Calculated properties

- Re2HfS3Se3, ultrathin sheet: SCAN (remark: doubtful: it includes the strain energy of another functional's geometry) mixing enthalpy ΔH_mix with respect to HfSSe and ReSSe in the same 2D structure -236.4 meV/atom